{"formula": "LiAgClBr", "sg": "P4/mmm", "case": "(100) in-plane biaxial strain of +2.4%", "xc": "MACE-MPA-0 (machine-learned potential)", "lowest Γ-point phonon frequency excluding acoustic modes (imaginary reported as negative) [cm-1]": -182.8}
{"formula": "6H-zinc sulphide", "case": "input structure: variant 2 in space group P63mc", "xc": "DFT-PBE", "lowest Γ-point phonon frequency excluding acoustic modes (imaginary reported as negative) [cm-1]": 37.08, "one-third of the trace of the high-frequency dielectric tensor": 5.902, "static refractive index n(0) averaged over directions": 2.429, "birefringence (n_e − n_o)": 0.008, "measured": "ZnS (ZnS type): electronic permittivity 5.07; ZnS (phase not stated): refractive index 2.35 (at 589 nm, 293 K); ZnS (wurtzite, P63mc): size of the birefringence 0.02"}
{"formula": "SnO", "case": "sheet, -0.8% biaxial strain in its plane", "xc": "MACE-MPA-0 (machine-learned potential)", "lowest Γ-point phonon frequency excluding acoustic modes (imaginary reported as negative) [cm-1]": 77.79}
{"formula": "BaCdF₄ (barium cadmium fluoride)", "sg": "R-3m", "xc": "DFT-PBEsol", "lowest Γ-point phonon frequency excluding acoustic modes (imaginary reported as negative) [cm-1]": 54.82}
{"formula": "Hg2CuTi-type Ti₂CoSi", "xc": "PET-OMat-S (machine-learned potential)", "lowest Γ-point phonon frequency excluding acoustic modes (imaginary reported as negative) [cm-1]": 186.8}
{"formula": "Zn2STe", "sg": "P3m1", "case": "at 0.5 GPa", "xc": "Stillinger-Weber (force field)", "lowest Γ-point phonon frequency excluding acoustic modes (imaginary reported as negative) [cm-1]": 84.89}
{"formula": "TiSiC₂", "sg": "R3m", "case": "(0001) in-plane biaxial strain of +1%", "xc": "DFT-PBEsol", "lowest Γ-point phonon frequency excluding acoustic modes (imaginary reported as negative) [cm-1]": 170.2, "one-third of the trace of the high-frequency dielectric tensor": 13.18, "static refractive index n(0) averaged over directions": 3.630}
{"formula": "SbFe3O6", "sg": "R3", "xc": "PET-OMat-S (machine-learned potential)", "lowest Γ-point phonon frequency excluding acoustic modes (imaginary reported as negative) [cm-1]": 138.0}
{"formula": "GaNbC₂ (gallium niobium carbide)", "sg": "P6₃mc", "xc": "PET-OMat-S (machine-learned potential)", "lowest Γ-point phonon frequency excluding acoustic modes (imaginary reported as negative) [cm-1]": 68.68}
{"formula": "MgAl3", "sg": "Cmmm", "case": "-1.5% biaxial strain in the (001) plane", "xc": "MEAM (force field)", "lowest Γ-point phonon frequency excluding acoustic modes (imaginary reported as negative) [cm-1]": 142.2}
{"formula": "GaSc₆InN₈ (gallium scandium indium nitride)", "sg": "C2/m", "xc": "SevenNet-0 (machine-learned potential)", "lowest Γ-point phonon frequency excluding acoustic modes (imaginary reported as negative) [cm-1]": 113.7}
{"formula": "SnSSe", "case": "sheet", "xc": "DFT-PBE", "lowest Γ-point phonon frequency excluding acoustic modes (imaginary reported as negative) [cm-1]": -102.1}
{"formula": "Rh-Co-Al compound RhCoAl₂", "sg": "C2/m", "xc": "DFT-PBEsol", "remark": "not the ground state", "lowest Γ-point phonon frequency excluding acoustic modes (imaginary reported as negative) [cm-1]": 149.4}
{"formula": "InGaPAs", "sg": "R3m", "xc": "PET-OMAD-S (machine-learned potential)", "lowest Γ-point phonon frequency excluding acoustic modes (imaginary reported as negative) [cm-1]": 51.50}
{"formula": "Ge3As4", "sg": "I-43d", "case": "+1.6% biaxial strain in the (001) plane", "xc": "DFT-r2SCAN", "remark": "doubtful: differences from other cells or methods may come from unequal k-meshes, smearings or other settings", "lowest Γ-point phonon frequency excluding acoustic modes (imaginary reported as negative) [cm-1]": 54.99}
{"formula": "Ta-W-Ru compound Ta₂WRu", "sg": "P4/mmm", "xc": "DFT-PBEsol", "lowest Γ-point phonon frequency excluding acoustic modes (imaginary reported as negative) [cm-1]": 100.6}
{"formula": "lead(II) oxide", "case": "two-dimensional structure, in-plane ε_xx = ε_yy = +1%", "xc": "DFT (LDA)", "lowest Γ-point phonon frequency excluding acoustic modes (imaginary reported as negative) [cm-1]": 82.60}
{"formula": "Na₂PtO₂ (sodium platinum oxide)", "sg": "Immm", "case": "(001) in-plane biaxial strain of -1.2%", "xc": "DFT (LDA)", "lowest Γ-point phonon frequency excluding acoustic modes (imaginary reported as negative) [cm-1]": 140.3}
{"formula": "ordered In₀.₅Al₀.₅Sb", "sg": "P-4m2", "xc": "PET-MAD-S 1.6 (machine-learned potential)", "lowest Γ-point phonon frequency excluding acoustic modes (imaginary reported as negative) [cm-1]": 48.91}
{"formula": "SnWO5", "sg": "I4mm", "xc": "SevenNet-l3i5 (machine-learned potential)", "lowest Γ-point phonon frequency excluding acoustic modes (imaginary reported as negative) [cm-1]": -133.9}
{"formula": "Co2Ag2AlAs", "sg": "P3m1", "xc": "PET-OMat-S (machine-learned potential)", "lowest Γ-point phonon frequency excluding acoustic modes (imaginary reported as negative) [cm-1]": 87.53}
{"formula": "HfTa2WC4", "sg": "R3m", "xc": "PET-MAD-S 1.6 (machine-learned potential)", "lowest Γ-point phonon frequency excluding acoustic modes (imaginary reported as negative) [cm-1]": 79.81}
{"formula": "FeB-type TiSi", "sg": "Pnma", "xc": "DFT-PBEsol", "lowest Γ-point phonon frequency excluding acoustic modes (imaginary reported as negative) [cm-1]": 170.8}
{"formula": "CaCd₂Sb₂ (calcium cadmium antimonide)", "sg": "P-3m1", "case": "at the lattice parameters of CaMn₂Sb₂", "xc": "PET-OMat-S (machine-learned potential)", "lowest Γ-point phonon frequency excluding acoustic modes (imaginary reported as negative) [cm-1]": 49.63}